DFT results

HSE06 hybrid DFT run on BeO₆V₂ in P4₃2₁2 finished: calculated energy gap = 4.18 eV
r2SCAN+U run on CsF₅Fe in P4/m finished: average volume per atom = 17.9 A^3/atom
r2SCAN+rVV10 run on CsTaSe3 in P63/mmc finished: volumetric mass density = 6.16 g/cc, formation energy ΔEcp relative to the most competing phases = 15 meV per atom, cohesive energy per atom = 4.61 eV/atom, DOS at the Fermi level = 0.30 per eV per atom
r2SCAN meta-GGA run on B₂Ir₃La in P6/mmm finished: shear modulus of elasticity = 115 GPa, tensile modulus = 299 GPa
DFT (PBE) run on CdCs₂O₂ in I4/mmm finished: net spin moment = 0.00 μB per atom
HSE06 hybrid DFT run on Bi₂BrGaO₄ in P4/nbm finished: calculated lowest direct bandgap = 3.35 eV
HSE06 hybrid DFT run on B₂Cu₂S₃Se in P222₁ finished: calculated lowest direct bandgap = 2.68 eV
r2SCAN+rVV10 run on Al₂Cl₄Li₂SSe in P1 finished: average volume per atom = 23.3 A^3/atom